Simulation summary

Task: estimate the HSE06+D3 result for a sheet of Ga4Se3S (space group Pmc21) (1 layer).
Answer: calculated band gap 2.96 eV

Q: What does DD-RSH-CAM give for ordered Ga₀.₄Al₀.₆As₀.₈Sb₀.₂ (space group Imm2, no. 44)?
A: The calculated widest gap near the Fermi level is 1.545 eV and the calculated gap between filled and empty levels is 1.545 eV.

Task: estimate the r²SCAN result for the WTaTi(11-20) surface (space group P3m1, no. 156) (t_film = 9.0 Å).
Answer: surface energy 2.58 J/m²

Q: What does GGA-PBEsol give for a neutral Fe-on-Ge antisite (site 3 of 3) in Y2FePt3Ge4 (space group P-4m2) (30-atom cell) (remark: doubtful)?
A: The density of states within about 0.4 eV of the Fermi level is 0.590 states/eV per atom, the spin polarisation near the Fermi level is -6.69 %, the net spin moment of the cell is 4.402 μB and the largest spin moment on one atom is 2.404 μB.

Task: estimate the r²SCAN result for the Ni₈PtCo₂(100) surface (space group C2/m, no. 12) (t_film = 12.3 Å).
Answer: density of states within about 0.2 eV of the Fermi level 1.067 states/eV per atom, spin polarisation near the Fermi level -72.34 % and largest spin moment on one atom 2.193 μB

Q: What does r²SCAN give for a neutral Zr vacancy (site 1 of 4) in Zr7CN6 (space group C2/m) (42-atom cell, from the pure elements)?
A: The formation energy is 3.13 eV.

Task: estimate the PET-OMat-S+D3(BJ) (machine-learned potential) result for a sheet of W5S7Se3 (space group Cm) (1 layer).
Answer: formation energy -0.74 eV per atom

Q: What does GGA-PBEsol give for Hg substituting for In (site 2 of 2) in CsYIn2Cl6 (space group R3) (1 in 6)?
A: The lattice constant a is 7.688 Å, the lattice constant c is 19.89 Å, the mean distance from the doped site to its 6 nearest neighbours is 3.050 Å and the change in volume per atom is -1.394 %.

Task: estimate the r²SCAN+SOC result for the point defect Cu_Pd (site 2 of 3) in Pd₄Zr₃ (space group R-3, no. 148) (site fraction 1/16) (remark: doubtful: it includes the strain energy of another functional's geometry).
Answer: substitution energy 1.16 eV

Task: estimate the r²SCAN result for a (101) film of Nb2Cu (about 8 Å thick, with Li for the outermost Cu).
Answer: density of states within about 0.2 eV of the Fermi level 0.904 states/eV per atom

Task: estimate the optPBE-vdW result for the neutral point defect Seᵢ in Sc₅MgSe₆ (space group C2/m, no. 12) (supercell size: 36 atoms).
Answer: density of states within about 0.4 eV of the Fermi level 0.519 states/eV per atom

Task: estimate the LDA result for Te substituting for Cl (site 2 of 3) in TiN3Cl3 (space group P-1) (1 in 12) (remark: doubtful: it includes the strain energy of another functional's geometry).
Answer: substitution energy 3.22 eV

Q: What does HSE give for the Cu₂Pt₃Co(110) surface (space group Pmm2, no. 25) (t_film = 4.3 Å)?
A: The work function is 5.26 eV.

Task: estimate the r²SCAN result for the Ni₂TiSc(110) surface (space group P4/mmm, no. 123) (t_film = 4.3 Å).
Answer: surface energy 1.49 J/m²

Q: What does HSE give for HfZr3Ni6 (space group Cm)?
A: The density of states within about 0.4 eV of the Fermi level is 0.702 states/eV per atom and the energy of mixing from Zr2Ni3 and Hf2Ni3 in the Cmce structure is -1.096 meV/atom.

Task: estimate the HSE result for AuIr₅ (space group P2/m, no. 10).
Answer: calculated band gap 0.00 eV

Task: estimate the r²SCAN result for Fe₂ScGeC (space group Cmcm, no. 63).
Answer: formation energy -0.28 eV per atom

Task: estimate the TM result for the point defect Mo_Nb in Co₅Nb (space group F-43m, no. 216) (site fraction 1/4) (remark: doubtful).
Answer: density of states within about 0.4 eV of the Fermi level 1.309 states/eV per atom, spin polarisation near the Fermi level -56.31 %, net spin moment of the cell 25.01 μB and largest spin moment on one atom 1.586 μB

Q: What does r²SCAN give for the point defect Li_Al (site 1 of 3) in ZrGa2-type Al₂Ti (site fraction 1/24)?
A: The lattice constant a is 3.919 Å, the lattice constant b is 12.08 Å, the lattice constant c is 3.983 Å, the mean distance from the doped site to its 12 nearest neighbours is 2.798 Å and the change in volume per atom is -0.031 %.

Task: estimate the r²SCAN+rVV10 result for the (11-20) surface of ScAgGa (space group P63/mmc) (4.4 Å film).
Answer: density of states within about 0.2 eV of the Fermi level 0.751 states/eV per atom

Task: estimate the r²SCAN result for the point defect Ti_Fe in ferric vanadate (space group Pnc2, no. 30) (site fraction 1/4) (remark: not the ground state).
Answer: net spin moment of the cell 14 μB and largest spin moment on one atom 3.921 μB

Task: estimate the AM05 result for Ag₃AuSc₂ (space group P4mm, no. 99).
Answer: density of states within about 0.4 eV of the Fermi level 0.413 states/eV per atom

Q: What does HSE give for the neutral point defect V_Zr (site 1 of 3) in AlRu₆Zr₅ (space group Immm, no. 71) (relative to the pure elements, supercell of 24 atoms) (remark: doubtful: it includes the strain energy of another functional's geometry)?
A: The formation energy is 5.87 eV.

Q: What does GGA-PBEsol give for Ge substituting for V in CsVCl6 (space group F-43m) (1 in 4)?
A: The calculated widest gap near the Fermi level is 0.788 eV and the calculated gap between filled and empty levels is 0.000 eV.

Task: estimate the rVV10 result for ordered VSe₀.₂₅S₁.₇₅ (space group P3m1, no. 156).
Answer: formation energy -0.94 eV per atom

Q: What does MACE-MPA-0 (machine-learned potential) give for Ba2SrZn (space group P4mm)?
A: The shear modulus (Hill average) is 7.04 GPa, the Young's modulus (Hill average) is 18.05 GPa, the elastic constant C11 is 32.12 GPa, the elastic constant C12 is -0.19 GPa, the elastic constant C13 is 9.10 GPa and the elastic constant C33 is 23.82 GPa.

Task: estimate the MACE-MPA-0 (machine-learned potential) result for Pd₂Cr₃ (space group I4/mmm, no. 139) (remark: doubtful: it relaxed to a cell whose proportions differ from the given one's by over 8%).
Answer: bulk modulus 138 GPa

Q: What does GGA-PBEsol give for the Zn₂Ag₃F₈(010) surface (space group C2/m, no. 12) (t_film = 9.6 Å)?
A: The mean distance to the nearest neighbour is 2.038 Å, the distance between the film's outermost nuclei is 9.265 Å and the shortest distance between two atoms is 1.886 Å.

Task: estimate the GGA-PBEsol result for Ga₅HfMg₂ (space group P-1, no. 2) (remark: doubtful).
Answer: density of states within about 0.4 eV of the Fermi level 0.367 states/eV per atom

Task: estimate the BEEF-vdW result for the point defect Te_Sb in ordered ScAs₀.₅Sb₀.₅ (space group P6₃/mmc, no. 194) (site fraction 1/8) (remark: doubtful: it includes the strain energy of another functional's geometry).
Answer: substitution energy -0.90 eV

Q: What does SevenNet-l3i5 (machine-learned potential) give for the neutral point defect Ir_Te in IrZr₆Te₂ (space group P31m, no. 157) (relative to the pure elements, supercell of 27 atoms)?
A: The formation energy is 0.08 eV.

Task: estimate the MS1 result for Cu₃TlS₂ (space group C2/m, no. 12).
Answer: calculated smallest direct gap 0.622 eV